DFT results

When an atomically thin sheet of CuGeO2 is calculated with DFT-PBE (remark: doubtful), the work function is 4.89 eV.
We ran DFT-PBEsol on an atomically thin sheet of NiClI (remark: doubtful) and found that its work function is 5.85 eV.
We ran r2SCAN+D3(BJ) on an atomically thin sheet of SbAlSe2Te (remark: doubtful) and found that its work function is 5.53 eV.
We ran DFT-PBEsol on an atomically thin sheet of MoReTe4 and found that its work function is 4.45 eV.
We ran DFT (LDA) on an atomically thin sheet of ReSSe and found that its work function is 4.50 eV.
When an atomically thin sheet of SnSeTe (in the MoSeTe lattice) is calculated with DFT-PBE (remark: doubtful), the work function is 5.42 eV.
We ran DFT-PBE on an atomically thin sheet of Ta3MoSe8 and found that its work function is 4.72 eV.
When an atomically thin sheet of HfTaS2Se2 is calculated with WC, the work function is 5.07 eV.
We ran DFT-PBE on a sheet of HfZrTe2Se2 (-0.8% biaxial strain in its plane) (remark: doubtful) and found that its work function is 4.86 eV.
When an atomically thin sheet of TiSSe is calculated with DFT-HSE06 (remark: doubtful: this k-mesh is coarse for a metal), the work function is 5.29 eV.
When an atomically thin sheet of carbon (uniaxially strained in-plane by +4%, normal to a shortest lattice vector, remaining dimensions unchanged) is calculated with AM05 (remark: doubtful), the work function is 4.39 eV.
We ran r2SCAN+D3(BJ) on a sheet of Sn4Se3STe4 (+1% biaxial strain in its plane) (remark: doubtful) and found that its work function is 5.67 eV.
We ran DFT-PBE on an atomically thin sheet of ordered TiTe1.5S0.5 (biaxially strained in plane by -3%) (remark: doubtful) and found that its work function is 4.81 eV.
We ran DFT-PBEsol on a sheet of HfZrSn2Se8 (-1.2% uniaxial strain in its plane, at right angles to a shortest lattice vector) and found that its work function is 5.79 eV.
We ran HSEsol on an atomically thin sheet of ordered Hf0.5Zr0.5SnTe4 (remark: doubtful: this k-mesh is coarse for a metal) and found that its work function is 5.45 eV.
We ran DFT-PBEsol on an atomically thin sheet of nickel monoxide and found that its work function is 4.94 eV.
When a sheet of TaRe2S5Se is calculated with optB88-vdW (remark: doubtful), the work function is 4.64 eV.
When an atomically thin sheet of vanadium(IV) selenide is calculated with WC, the work function is 5.16 eV.
When an atomically thin sheet of Fe2AsCl (uniaxial strain of +1.6% parallel to the shortest primitive vector, no Poisson relaxation) is calculated with DFT-PBE (remark: doubtful), the work function is 5.12 eV.
We ran DFT-PBE on a sheet of VSnS2Se2 (+0.75% uniaxial strain in its plane, at right angles to a shortest lattice vector) and found that its work function is 5.67 eV.
When an atomically thin sheet of HfSTe is calculated with MS2 (remark: doubtful), the work function is 4.70 eV.
When an atomically thin sheet of TaMoSe4 is calculated with DFT-r2SCAN, the work function is 5.58 eV.
We ran DFT-r2SCAN on an atomically thin sheet of ordered ZrSnTe1.5Se2.5 (remark: doubtful) and found that its work function is 5.74 eV.
We ran DFT-PBE on an atomically thin sheet of vanadium(IV) sulfide (in the SnS2 lattice) and found that its work function is 6.12 eV.
We ran DFT (LDA) on an atomically thin sheet of ordered NbWS2Te1.5Se0.5 (remark: doubtful) and found that its work function is 5.84 eV.
When a sheet of SnSSe (on the lattice of WSSe) is calculated with DFT-PBE (remark: doubtful), the work function is 5.50 eV.
When an atomically thin sheet of ZrSnSe4 (uniaxial Δa/a_0 = -0.5%, with a the shortest lattice vector) is calculated with WC, the work function is 5.94 eV.
We ran DFT-PBE on an atomically thin sheet of MoReSe4 (in the MoReS4 lattice) and found that its work function is 4.21 eV.
We ran DFT-PBEsol on a sheet of NbWS4 and found that its work function is 5.94 eV.
When an atomically thin sheet of MoNbTe4 (in the MoReTe4 lattice) is calculated with DFT-PBEsol, the work function is 4.85 eV.
We ran DFT-PBEsol on a sheet of VSnSe4 (+2% uniaxial strain in its plane, at right angles to a shortest lattice vector, other dimensions held) and found that its work function is 5.46 eV.
We ran DFT-PBEsol on an atomically thin sheet of WReSe4 (biaxially strained in plane by +2.4%) and found that its work function is 4.78 eV.